First-principles data

Formula; System; Theory; Remark; Result
reaction HF + Si(OH)₂(NHSiH₃)₂ → SiH₃(NH₂) + SiF(OH)₂(NHSiH₃) in aqueous solution; undissociated molecules at 1 mol/L in pure water, no explicit solvent; DLPNO-CCSD(T)/CBS//B3LYP-D4 plus ωB97M-V/SMD solvation; "checked against only a few measurements; the continuum hydrates HF too weakly"; Gibbs energy of reaction at 25 °C -71.8 kJ/mol
bare Pt(111) following bromine adsorption, 11.2 × 10¹⁴ cm⁻² Br added; 0.80 nm² cell; r2SCAN+rVV10; "a rebuilt layer, which a real surface needn't reach; r2SCAN+rVV10's magnetism here may be an artefact"; "mean Bader charge before the modification (surface Pt bonded to 1 Br of the added atoms) -0.05 e; mean Bader charge after the modification (surface Pt bonded to 1 Br of the added atoms) 0.08 e; mean length of the intact back bonds to Pt before the modification (surface Pt bonded to 1 Br of the added atoms) 2.783 Å; mean length of the intact back bonds to Pt after the modification (surface Pt bonded to 1 Br of the added atoms) 2.777 Å"